Simulation summary

With r²SCAN+rVV10, we obtain for the Au(100) surface carrying 11.9 adsorbed sulfur atoms per nm², with no termination before adsorption (1.34 nm² cell) (remark: a rebuilt layer, which a real surface needn't reach; from a provisional projection) a mean ICOHP in the starting surface of the gold–gold back bonds that remain intact, surface Au subsequently bonded to 1 added S of -0.67 eV and a mean ICOHP per intact Au–Au back bond in the modified surface, surface Au carrying 1 added S of -0.71 eV.